DFT results

Formula	Symmetry	Case	Method	Remark	Result
hexagonal gallium mononitride	-	Cd substituting for Ga adjacent to B substituting for Ga (CdGa–BGa), charge 0, spin 1/2, about C1 symmetry, nucleus: N with 1 B at 1.61 Å, 2 Ga at 2.03 to 2.04 Å and 1 Cd at 2.35 Å, with the most spin	DD-PBE0 on HSE06 geometries	-	¹⁴N isotropic hyperfine coupling constant 23.7 MHz; ¹⁴N dipolar HFCC A_dip (A∥ = A_iso + 2A_dip) 29.4 MHz; CQ(¹⁴N) 3.59 MHz; atomic spin population (Voronoi partitioning) 0.609 electrons
wurtzite AlN	P63mc	Ge on Al's site next to a vacancy of N, charge -1, spin 1/2, about Cs symmetry, nucleus: N with 4 Al at 1.89 to 1.98 Å, 1.98 Å from the atom with the most spin, mean of 2 alike	HSE06	this charge is never the stable one	¹⁴N isotropic hyperfine coupling constant 18.0 MHz; ¹⁴N dipolar HFCC A_dip (A∥ = A_iso + 2A_dip) 1.29 MHz; CQ(¹⁴N) 0.46 MHz; asymmetry of the EFG tensor 0.71; atomic spin population (Voronoi partitioning) 0.034 electrons; Ns↑ − Ns↓ in the atom's PAW sphere 0.006 electrons
h-BN	P63/mmc	B on N's site next to interstitial H, at the measured lattice, charge 0, spin 1/2, about Cs symmetry, nucleus: N with 3 B at 1.43 to 1.46 Å, 2.66 Å from the atom with the most spin, mean of 2 alike	DD-PBE0 on HSE06 geometries	-	¹⁴N isotropic hyperfine coupling constant 2.90 MHz; ¹⁴N dipolar HFCC A_dip (A∥ = A_iso + 2A_dip) 1.67 MHz; CQ(¹⁴N) 0.44 MHz; atomic spin population (Voronoi partitioning) 0.020 electrons
beta-trisilicon tetranitride	-	Pd substituting for Si (PdSi), charge -3, spin 1/2, about C1 symmetry, nucleus: N with 3 Si at 1.72 to 1.77 Å, 3.14 Å from the atom with the most spin	PBEsol on HSE06 geometries	-	¹⁴N isotropic hyperfine coupling constant 5.23 MHz; ¹⁴N dipolar HFCC A_dip (A∥ = A_iso + 2A_dip) 1.11 MHz; CQ(¹⁴N) -2.06 MHz; atomic spin population (Voronoi partitioning) 0.028 electrons